Calculated properties

Within HSE06 hybrid DFT, chromous chloride (Pnnm) is found to have a theoretical Eg^dir of 3.52 eV.
RbAu (P212121) was studied in HSE06 hybrid DFT, where its theoretical Eg^dir equals 0.85 eV.